Relaxed structures from a DFT study of interstitial Au at the 1/2⟨110⟩ 60° dislocation in Au (Fm-3m)

They can include metastable forms and reference structures, such as a clean host or a free molecule. Learned potentials proposed many of the starting structures, and made any amorphous part.

The defect in the perfect supercell (Au244), relaxed in PBEsol with the first 33 atoms held:
244
Lattice="22.5026 0 1.4436 12.5015 21.2157 1.4436 0 0 8.6613" pbc="T T T"
Au 7.501 7.072 1.444
Au 9.168 9.429 1.444
Au 10.001 7.072 2.887
Au 6.667 9.429 2.887
Au 11.668 9.429 2.887
Au 18.336 11.787 2.887
Au 23.336 11.787 2.887
Au 20.002 14.144 2.887
Au 21.669 16.501 2.887
Au 7.501 7.072 4.331
Au 9.168 9.429 4.331
Au 25.836 11.787 4.331
Au 22.503 14.144 4.331
Au 10.001 7.072 5.774
Au 6.667 9.429 5.774
Au 11.668 9.429 5.774
Au 18.336 11.787 5.774
Au 23.336 11.787 5.774
Au 20.002 14.144 5.774
Au 21.669 16.501 5.774
Au 7.501 7.072 7.218
Au 9.168 9.429 7.218
Au 25.836 11.787 7.218
Au 22.503 14.144 7.218
Au 10.001 7.072 8.661
Au 6.667 9.429 8.661
Au 11.668 9.429 8.661
Au 18.336 11.787 8.661
Au 23.336 11.787 8.661
Au 20.002 14.144 8.661
Au 21.669 16.501 8.661
Au 25.836 11.787 10.105
Au 22.503 14.144 10.105
Au 12.47 -0.002 1.444
Au 9.176 2.359 1.437
Au 14.138 2.359 1.44
Au 10.835 4.721 1.439
Au 15.813 4.719 1.438
Au 12.491 7.079 1.44
Au 17.485 7.083 1.438
Au 14.164 9.425 1.439
Au 10.844 11.77 1.445
Au 15.841 11.778 1.439
Au 12.517 14.115 1.443
Au 14.186 16.471 1.44
Au 17.354 0.021 1.506
Au 4.229 2.329 1.476
Au 19.023 2.435 1.519
Au 5.875 4.7 1.467
Au 20.741 4.822 1.506
Au 12.634 21.112 1.52
Au 21.667 2.349 2.775
Au 23.33 4.702 2.828
Au 9.984 0.001 2.884
Au 14.935 0.014 2.919
Au 6.718 2.34 2.886
Au 1.626 2.354 2.884
Au 11.648 2.365 2.881
Au 16.596 2.383 2.927
Au 3.305 4.695 2.887
Au 8.36 4.719 2.887
Au 13.313 4.726 2.878
Au 18.275 4.755 2.926
Au 4.982 7.058 2.888
Au 14.979 7.081 2.877
Au 19.957 7.114 2.918
Au 24.993 7.057 2.871
Au 16.654 9.437 2.879
Au 26.66 9.42 2.894
Au 21.643 9.461 2.908
Au 8.341 11.771 2.898
Au 13.349 11.767 2.883
Au 28.342 11.759 2.901
Au 10.024 14.106 2.906
Au 15.021 14.118 2.88
Au 24.974 14.138 2.904
Au 30.014 14.081 2.91
Au 11.708 16.445 2.917
Au 31.705 16.396 2.931
Au 16.689 16.476 2.879
Au 26.601 16.486 2.915
Au 33.416 18.734 2.949
Au 13.39 18.799 2.926
Au 18.351 18.838 2.878
Au 28.219 18.849 2.933
Au 23.314 18.856 2.889
Au 15.068 21.172 2.927
Au 20.015 21.205 2.879
Au 32.505 21.212 4.228
Au 12.448 0.011 4.331
Au 22.466 0.023 4.33
Au 4.231 2.327 4.294
Au 19.203 2.323 4.33
Au 9.177 2.359 4.334
Au 14.106 2.381 4.33
Au 5.875 4.7 4.307
Au 10.836 4.721 4.332
Au 15.776 4.747 4.329
Au 20.847 4.668 4.327
Au 22.492 7.034 4.33
Au 12.492 7.078 4.33
Au 17.453 7.109 4.329
Au 14.165 9.425 4.33
Au 24.159 9.405 4.331
Au 19.14 9.461 4.329
Au 10.852 11.764 4.329
Au 15.841 11.778 4.33
Au 20.834 11.809 4.33
Au 12.535 14.098 4.33
Au 17.51 14.133 4.33
Au 27.506 14.143 4.334
Au 14.215 16.446 4.33
Au 19.177 16.49 4.33
Au 24.151 16.501 4.344
Au 29.173 16.503 4.319
Au 15.888 18.809 4.33
Au 20.828 18.851 4.329
Au 30.839 18.858 4.284
Au 17.558 21.18 4.33
Au 25.79 18.864 4.353
Au 14.933 0.014 5.742
Au 1.815 2.304 5.702
Au 16.596 2.383 5.734
Au 3.447 4.702 5.725
Au 18.272 4.751 5.732
Au 5.053 7.073 5.744
Au 19.954 7.115 5.738
Au 11.712 16.446 5.741
Au 13.39 18.802 5.734
Au 15.065 21.169 5.732
Au 9.985 0 5.781
Au 6.692 2.353 5.774
Au 11.648 2.365 5.782
Au 8.349 4.718 5.773
Au 13.313 4.727 5.782
Au 23.326 4.699 5.832
Au 14.981 7.082 5.781
Au 24.991 7.056 5.79
Au 16.655 9.437 5.78
Au 26.665 9.425 5.768
Au 21.642 9.46 5.751
Au 8.355 11.774 5.759
Au 13.348 11.767 5.777
Au 28.338 11.793 5.774
Au 10.031 14.11 5.753
Au 15.021 14.119 5.78
Au 25.009 14.144 5.776
Au 30.014 14.16 5.774
Au 16.69 16.477 5.782
Au 26.68 16.511 5.775
Au 31.678 16.526 5.775
Au 18.352 18.838 5.782
Au 23.304 18.862 5.775
Au 28.355 18.867 5.776
Au 33.326 18.89 5.773
Au 20.015 21.205 5.781
Au 30.036 21.209 5.773
Au 21.662 2.345 5.879
Au 19.027 2.428 7.144
Au 20.734 4.824 7.145
Au 12.627 21.115 7.144
Au 12.472 -0.001 7.219
Au 17.348 0.021 7.153
Au 4.218 2.355 7.217
Au 9.169 2.36 7.22
Au 14.14 2.36 7.221
Au 5.874 4.716 7.217
Au 10.831 4.72 7.22
Au 15.813 4.72 7.221
Au 12.491 7.078 7.22
Au 17.484 7.083 7.219
Au 22.45 7.167 7.168
Au 14.164 9.426 7.22
Au 19.157 9.445 7.218
Au 24.15 9.477 7.186
Au 10.845 11.771 7.217
Au 15.841 11.779 7.221
Au 20.833 11.801 7.218
Au 12.518 14.115 7.218
Au 17.511 14.133 7.22
Au 27.505 14.153 7.215
Au 14.186 16.472 7.22
Au 19.178 16.49 7.22
Au 24.152 16.501 7.207
Au 29.173 16.506 7.233
Au 15.852 18.837 7.222
Au 20.829 18.851 7.222
Au 25.791 18.863 7.198
Au 17.523 21.203 7.22
Au 30.837 18.859 7.269
Au 32.5 21.21 7.314
Au 22.303 3.246 8.649
Au 28.397 11.831 8.646
Au 24.977 14.138 8.647
Au 30.04 14.11 8.636
Au 31.716 16.409 8.62
Au 26.603 16.485 8.639
Au 33.423 18.734 8.595
Au 28.22 18.846 8.621
Au 9.992 -0.002 8.66
Au 20.858 1.206 8.672
Au 1.811 2.31 8.725
Au 6.69 2.352 8.66
Au 11.658 2.36 8.66
Au 16.619 2.354 8.66
Au 3.449 4.705 8.709
Au 8.347 4.718 8.662
Au 13.324 4.72 8.661
Au 18.305 4.736 8.659
Au 23.757 5.306 8.663
Au 5.054 7.075 8.691
Au 14.991 7.073 8.66
Au 19.984 7.111 8.659
Au 25.241 7.411 8.662
Au 16.663 9.429 8.66
Au 21.658 9.465 8.66
Au 26.775 9.584 8.662
Au 8.348 11.765 8.666
Au 13.342 11.773 8.661
Au 10.015 14.101 8.663
Au 15.013 14.127 8.661
Au 11.684 16.446 8.663
Au 16.68 16.484 8.661
Au 13.357 18.815 8.662
Au 18.34 18.845 8.661
Au 23.317 18.855 8.661
Au 15.04 21.197 8.661
Au 20.004 21.209 8.662
Au 19.159 9.445 10.102
Au 24.15 9.478 10.134
Au 20.833 11.801 10.104
Au 27.408 14.023 10.113
Au 17.51 14.132 10.102
Au 28.951 16.201 10.109
Au 19.177 16.49 10.102
Au 24.144 16.493 10.105
Au 30.448 18.315 10.109
Au 15.851 18.836 10.1
Au 25.786 18.844 10.106
Au 20.833 18.851 10.102
Au 31.913 20.38 10.095
Au 17.522 21.201 10.101
Au 27.442 21.201 10.106
Au 22.451 7.169 10.152

The defect in the perfect supercell (Au244), relaxed in PBEsol with the first 42 atoms held:
244
Lattice="22.5026 0 1.4436 12.5015 21.2157 1.4436 0 0 8.6613" pbc="T T T"
Au 7.501 7.072 1.444
Au 9.168 9.429 1.444
Au 8.334 4.715 2.887
Au 10.001 7.072 2.887
Au 6.667 9.429 2.887
Au 11.668 9.429 2.887
Au 26.67 9.429 2.887
Au 18.336 11.787 2.887
Au 23.336 11.787 2.887
Au 20.002 14.144 2.887
Au 21.669 16.501 2.887
Au 7.501 7.072 4.331
Au 9.168 9.429 4.331
Au 20.836 11.787 4.331
Au 25.836 11.787 4.331
Au 22.503 14.144 4.331
Au 8.334 4.715 5.774
Au 10.001 7.072 5.774
Au 6.667 9.429 5.774
Au 11.668 9.429 5.774
Au 26.67 9.429 5.774
Au 18.336 11.787 5.774
Au 23.336 11.787 5.774
Au 20.002 14.144 5.774
Au 21.669 16.501 5.774
Au 7.501 7.072 7.218
Au 9.168 9.429 7.218
Au 20.836 11.787 7.218
Au 25.836 11.787 7.218
Au 22.503 14.144 7.218
Au 8.334 4.715 8.661
Au 10.001 7.072 8.661
Au 6.667 9.429 8.661
Au 11.668 9.429 8.661
Au 26.67 9.429 8.661
Au 18.336 11.787 8.661
Au 23.336 11.787 8.661
Au 20.002 14.144 8.661
Au 21.669 16.501 8.661
Au 20.836 11.787 10.105
Au 25.836 11.787 10.105
Au 22.503 14.144 10.105
Au 0.215 0.04 0.063
Au 7.593 0 1.399
Au 14.171 9.43 1.448
Au 10.83 11.786 1.431
Au 15.835 11.775 1.43
Au 12.489 14.143 1.409
Au 4.218 2.373 1.473
Au 9.206 2.384 1.457
Au 14.188 2.358 1.498
Au 5.838 4.733 1.458
Au 10.845 4.735 1.464
Au 15.858 4.733 1.485
Au 20.871 4.802 1.516
Au 12.506 7.084 1.461
Au 17.516 7.085 1.469
Au 19.214 2.511 1.586
Au 16.698 0.031 1.816
Au 14.995 14.11 2.847
Au 16.657 16.447 2.837
Au 11.645 16.511 2.809
Au 31.663 16.522 2.846
Au 28.242 18.746 2.819
Au 13.335 18.82 2.801
Au 18.332 18.799 2.846
Au 33.299 18.953 2.774
Au 9.955 -0.002 2.886
Au 1.719 2.329 2.945
Au 6.72 2.39 2.899
Au 11.69 2.378 2.917
Au 3.332 4.726 2.914
Au 13.354 4.742 2.915
Au 23.358 4.722 2.937
Au 4.997 7.083 2.892
Au 15.014 7.09 2.911
Au 20.016 7.114 2.928
Au 25.004 7.083 2.905
Au 16.674 9.438 2.895
Au 21.675 9.446 2.902
Au 8.333 11.787 2.877
Au 13.332 11.773 2.868
Au 28.339 11.777 2.885
Au 24.996 14.119 2.882
Au 30.005 14.137 2.87
Au 9.994 14.152 2.855
Au 26.644 16.435 2.857
Au 23.29 18.834 2.871
Au 15.139 21.194 2.855
Au 24.868 21.208 2.873
Au 20.107 0.051 2.958
Au 21.722 2.38 2.968
Au 16.672 2.487 3.008
Au 18.363 4.8 2.975
Au 14.505 0.019 3.116
Au 30.792 18.97 4.226
Au 17.743 21.206 4.218
Au 7.537 0.001 4.329
Au 9.199 2.376 4.345
Au 10.845 4.738 4.342
Au 5.847 4.75 4.341
Au 12.507 7.088 4.345
Au 14.171 9.436 4.336
Au 19.174 9.444 4.349
Au 24.17 9.434 4.338
Au 10.83 11.772 4.311
Au 15.833 11.779 4.324
Au 12.491 14.104 4.283
Au 17.496 14.128 4.316
Au 27.511 14.134 4.319
Au 14.151 16.43 4.254
Au 19.157 16.478 4.319
Au 24.156 16.464 4.319
Au 29.177 16.514 4.293
Au 15.845 18.765 4.253
Au 20.802 18.839 4.316
Au 25.756 18.787 4.299
Au 12.588 21.175 4.27
Au 17.431 0.044 4.392
Au 4.245 2.425 4.357
Au 19.185 2.371 4.429
Au 14.158 2.455 4.41
Au 20.857 4.696 4.398
Au 15.853 4.788 4.407
Au 17.512 7.112 4.376
Au 22.504 7.07 4.356
Au 12.239 0.011 4.451
Au 15.467 21.199 5.556
Au 9.988 14.102 5.73
Au 14.989 14.125 5.748
Au 30.002 14.148 5.747
Au 11.642 16.416 5.683
Au 16.649 16.473 5.745
Au 26.673 16.492 5.745
Au 31.649 16.522 5.703
Au 13.334 18.733 5.655
Au 18.312 18.837 5.744
Au 33.324 18.843 5.673
Au 28.285 18.896 5.709
Au 5.125 0.007 5.783
Au 9.894 0 5.822
Au 14.864 0.024 5.807
Au 6.711 2.381 5.788
Au 11.668 2.421 5.817
Au 1.762 2.467 5.834
Au 18.358 4.702 5.85
Au 23.329 4.705 5.809
Au 3.359 4.779 5.801
Au 13.346 4.771 5.824
Au 5.008 7.096 5.779
Au 15.008 7.106 5.813
Au 20.009 7.063 5.804
Au 24.995 7.083 5.785
Au 16.672 9.443 5.792
Au 21.67 9.43 5.784
Au 8.329 11.77 5.758
Au 13.33 11.777 5.764
Au 28.336 11.783 5.767
Au 25.007 14.134 5.769
Au 23.281 18.824 5.76
Au 21.715 2.253 5.871
Au 16.669 2.394 5.86
Au 13.269 21.187 6.863
Au 30.789 18.839 7.13
Au 32.421 21.165 7.143
Au 12.397 0.012 7.225
Au 4.232 2.401 7.244
Au 9.19 2.387 7.236
Au 5.848 4.739 7.231
Au 10.841 4.746 7.24
Au 12.504 7.094 7.24
Au 17.514 7.071 7.25
Au 22.5 7.08 7.234
Au 14.169 9.44 7.23
Au 19.173 9.43 7.229
Au 24.167 9.439 7.22
Au 10.83 11.776 7.208
Au 15.833 11.786 7.212
Au 12.487 14.129 7.189
Au 17.497 14.131 7.199
Au 27.502 14.135 7.199
Au 14.145 16.481 7.175
Au 19.158 16.48 7.198
Au 24.167 16.484 7.202
Au 29.149 16.498 7.163
Au 20.794 18.832 7.204
Au 25.785 18.847 7.184
Au 15.815 18.855 7.163
Au 2.707 0.022 7.26
Au 19.209 2.255 7.33
Au 14.17 2.403 7.275
Au 15.855 4.726 7.284
Au 20.841 4.693 7.256
Au 33.298 18.706 8.516
Au 9.982 0.004 8.648
Au 9.992 14.136 8.638
Au 14.991 14.133 8.631
Au 29.99 14.099 8.629
Au 31.635 16.414 8.584
Au 11.647 16.502 8.615
Au 16.653 16.478 8.616
Au 26.648 16.474 8.628
Au 18.315 18.821 8.629
Au 23.297 18.838 8.642
Au 28.265 18.815 8.606
Au 13.309 18.889 8.576
Au 29.795 21.175 8.594
Au 16.696 2.322 8.747
Au 1.739 2.403 8.71
Au 6.704 2.378 8.678
Au 11.686 2.395 8.693
Au 3.356 4.744 8.691
Au 13.35 4.737 8.707
Au 18.355 4.711 8.704
Au 23.368 4.795 8.71
Au 5.006 7.085 8.67
Au 15.012 7.082 8.69
Au 20.01 7.08 8.682
Au 25.011 7.111 8.678
Au 16.675 9.429 8.67
Au 21.67 9.439 8.668
Au 8.333 11.777 8.655
Au 13.329 11.786 8.651
Au 28.332 11.769 8.652
Au 24.998 14.131 8.652
Au 20.009 21.211 8.674
Au 21.751 2.491 8.768
Au 18.886 0.028 9.261
Au 33.585 21.183 9.532
Au 14.149 16.488 10.038
Au 30.759 18.723 9.989
Au 15.832 18.813 10.048
Au 22.516 7.117 10.135
Au 19.174 9.439 10.114
Au 24.174 9.448 10.113
Au 17.499 14.123 10.082
Au 27.495 14.105 10.086
Au 29.138 16.42 10.051
Au 19.162 16.471 10.083
Au 24.155 16.477 10.09
Au 20.81 18.83 10.086
Au 25.769 18.815 10.075
Au 17.599 21.205 10.098
Au 27.291 21.192 10.056
